DFT results

| crystal | space group | case | functional | result | experimental value |
|---|---|---|---|---|---|
| CuO | Cmce | +2.4% (001) biaxial strain, out-of-plane dimension fixed | rev-vdW-DF2 | computed band gap 0.00 eV | - |
| Ga2Bi2Te3 | R-3m | - | PBE+D3(BJ) | volume 28.0 Å³ per atom | - |
| cubic Li3Bi | - | - | GW (G0W0@PBE) | computed band gap 0.93 eV | band gap = 0.7 eV (thermal gap) |
| Sn2CTe6 | C222 | pressure: 1 GPa | PBE | volume 42.5 Å³ per atom | - |